Task: estimate the DFT-HSE06 result for Cu substituting for Co in Zr5CoSb3 (P63/mcm) (1 in 4).
Answer: near-Fermi-level density of states (DOS, window half-width ≈ 0.4 eV) 0.489 states/eV per atom

Task: estimate the DFT-PBEsol result for Y5SnSi2 (No. 140) (remark: doubtful: it relaxed to a cell whose proportions differ from the given one's by over 8%).
Answer: near-Fermi-level density of states (DOS, window half-width ≈ 0.4 eV) 1.116 states/eV per atom

Q: What does DFT-PBEsol give for Li on the Cu site (next to 6 Co and 6 Cu) in Co2AgCu2 (No. 160) (1 out of 14)?
A: The near-Fermi-level density of states (DOS, window half-width ≈ 0.4 eV) is 0.906 states/eV per atom, the spin polarization ratio near the Fermi energy is -64.46 %, the total spin magnetic moment of the cell is 22.14 Bohr magnetons and the max. atomic spin moment m_s is 1.675 Bohr magnetons.

Task: estimate the WC result for neutral N in an interstitial position in CaYTeSe (No. 160) (28 atoms per supercell).
Answer: near-Fermi-level density of states (DOS, window half-width ≈ 0.4 eV) 0.302 states/eV per atom

Q: What does HSEsol give for a neutral missing Ge atom in Ca3Ga2Ge2 (No. 71) (35 atoms per supercell)?
A: The near-Fermi-level density of states (DOS, window half-width ≈ 0.4 eV) is 0.276 states/eV per atom.

Q: What does rVV10 give for a neutral missing Ti atom in TiPt3S8 (No. 164) (48 atoms per supercell)?
A: The near-Fermi-level density of states (DOS, window half-width ≈ 0.4 eV) is 0.272 states/eV per atom.

Q: What does OFR2 give for a neutral missing Pt atom (next to 4 Ni and 8 Pt) in Pt4NiAu (No. 123) (24 atoms per supercell)?
A: The near-Fermi-level density of states (DOS, window half-width ≈ 0.4 eV) is 1.159 states/eV per atom, the spin polarization ratio near the Fermi energy is -12.43 %, the total spin magnetic moment of the cell is 4.989 Bohr magnetons and the max. atomic spin moment m_s is 0.792 Bohr magnetons.

Q: What does optB88-vdW give for a neutral Zr vacancy (13-fold site) in Zr4RuPd (P4/mmm) (24-atom cell)?
A: The near-Fermi-level density of states (DOS, window half-width ≈ 0.4 eV) is 0.998 states/eV per atom.

Q: What does DFT-r2SCAN give for a neutral Pd antisite on the Nb site (site 2 of 4) in Nb4IrPd3Si4 (No. 6) (24 atoms per supercell)?
A: The near-Fermi-level density of states (DOS, window half-width ≈ 0.4 eV) is 0.493 states/eV per atom.

Q: What does DFT-r2SCAN give for a neutral Pd antisite on the Au site (site 3 of 7) in PdAu14In (No. 38) (32 atoms per supercell)?
A: The near-Fermi-level density of states (DOS, window half-width ≈ 0.4 eV) is 0.276 states/eV per atom.

Task: estimate the DFT-PBEsol result for Pd3Ni (No. 139).
Answer: near-Fermi-level density of states (DOS, window half-width ≈ 0.4 eV) 1.519 states/eV per atom, spin polarization ratio near the Fermi energy -41.79 % and max. atomic spin moment m_s 0.878 Bohr magnetons

Task: estimate the DFT-r2SCAN result for Hf3IrAu2Al3 (No. 157).
Answer: near-Fermi-level density of states (DOS, window half-width ≈ 0.4 eV) 0.464 states/eV per atom

Q: What does MS1 give for YCuSi (No. 194)?
A: The near-Fermi-level density of states (DOS, window half-width ≈ 0.4 eV) is 0.430 states/eV per atom.

Q: What does OFR2 give for LaScMn6Rh6P8 (P-6m2)?
A: The near-Fermi-level density of states (DOS, window half-width ≈ 0.4 eV) is 0.581 states/eV per atom, the spin polarization ratio near the Fermi energy is -17.46 % and the max. atomic spin moment m_s is 1.580 Bohr magnetons.

Q: What does DFT-r2SCAN give for PdZn2F6 (No. 162) (remark: doubtful: a missing or small moment may come from starting with too little spin, or none)?
A: The near-Fermi-level density of states (DOS, window half-width ≈ 0.4 eV) is 0.570 states/eV per atom.

Q: What does r2SCAN+rVV10 give for Mn substituting for Cr in La2CrAl3 (P63/mmc) (1 in 6)?
A: The near-Fermi-level density of states (DOS, window half-width ≈ 0.4 eV) is 0.590 states/eV per atom, the spin polarization ratio near the Fermi energy is 7.60 %, the total spin magnetic moment of the cell is 20.05 Bohr magnetons and the max. atomic spin moment m_s is 4.019 Bohr magnetons.

Q: What does DFT-HSE06 give for SrCuGe (No. 187) (remark: doubtful)?
A: The near-Fermi-level density of states (DOS, window half-width ≈ 0.4 eV) is 0.424 states/eV per atom.

Task: estimate the DFT-r2SCAN result for Hf on the Ta site in Ti2TaSb (No. 131) (1 out of 8).
Answer: near-Fermi-level density of states (DOS, window half-width ≈ 0.4 eV) 1.221 states/eV per atom

Q: What does DFT-PBEsol give for B2InP2As (Pmm2)?
A: The near-Fermi-level density of states (DOS, window half-width ≈ 0.4 eV) is 0.139 states/eV per atom.

Task: estimate the DFT-PBEsol result for Nb6BiSb (No. 200).
Answer: near-Fermi-level density of states (DOS, window half-width ≈ 0.4 eV) 0.680 states/eV per atom and E_mix (ref. Nb3Bi and Nb3Sb, both Pm-3n) 3.170 meV atom⁻¹

Q: What does LDA (VWN) give for Cr2Co (No. 139)?
A: The near-Fermi-level density of states (DOS, window half-width ≈ 0.4 eV) is 0.984 states/eV per atom.

Task: estimate the optB88-vdW result for Bi on the Sn site in SnGe11 (No. 8) (1 out of 4).
Answer: near-Fermi-level density of states (DOS, window half-width ≈ 0.4 eV) 0.136 states/eV per atom

Task: estimate the vdW-DF-C09 result for Ru3GaAl2 (No. 65).
Answer: near-Fermi-level density of states (DOS, window half-width ≈ 0.4 eV) 0.764 states/eV per atom

Q: What does DFT-PBEsol give for Y3Pt2Ni (No. 11)?
A: The near-Fermi-level density of states (DOS, window half-width ≈ 0.4 eV) is 0.638 states/eV per atom.

Q: What does r2SCAN+D3(BJ) give for Si on the Ga site (5-fold site) in Sr2MgGa3Al4 (No. 21) (1 out of 9)?
A: The near-Fermi-level density of states (DOS, window half-width ≈ 0.4 eV) is 0.245 states/eV per atom.

Task: estimate the r2SCAN+SOC result for W on the Cu site in L12 AuCu3 (No. 221) (1 out of 24).
Answer: near-Fermi-level density of states (DOS, window half-width ≈ 0.4 eV) 0.384 states/eV per atom

Task: estimate the DFT-HSE06 result for Mn substituting for V (site 2 of 7) in V15Co (Cmmm) (6.67% Mn).
Answer: near-Fermi-level density of states (DOS, window half-width ≈ 0.4 eV) 0.852 states/eV per atom

Task: estimate the DFT-PBEsol result for CaNi4Ga8 (No. 12).
Answer: near-Fermi-level density of states (DOS, window half-width ≈ 0.4 eV) 0.367 states/eV per atom

Task: estimate the DFT-HSE06 result for Ti substituting for Nb (6-fold site) in Nb3Si2 (P4/mbm) (1 in 18).
Answer: near-Fermi-level density of states (DOS, window half-width ≈ 0.4 eV) 0.431 states/eV per atom

Q: What does DFT-r2SCAN give for a neutral missing Co atom in Ba2Cu2CoO2S2 (No. 139) (36 atoms per supercell)?
A: The near-Fermi-level density of states (DOS, window half-width ≈ 0.4 eV) is 0.233 states/eV per atom, the spin polarization ratio near the Fermi energy is -3.55 %, the total spin magnetic moment of the cell is 7.263 Bohr magnetons and the max. atomic spin moment m_s is 2.388 Bohr magnetons.

Q: What does vdW-DF2 give for a neutral missing Au atom (next to 7 Au, 1 Ba and 6 Pd) in BaPd5Au7 (No. 5) (26 atoms per supercell)?
A: The near-Fermi-level density of states (DOS, window half-width ≈ 0.4 eV) is 0.520 states/eV per atom.

Q: What does DFT-PBEsol give for Si on the Sn site in Fe2TlSnO6 (No. 146) (1 out of 4)?
A: The near-Fermi-level density of states (DOS, window half-width ≈ 0.4 eV) is 0.474 states/eV per atom, the spin polarization ratio near the Fermi energy is -8.29 %, the total spin magnetic moment of the cell is 2.1 Bohr magnetons and the max. atomic spin moment m_s is 3.568 Bohr magnetons.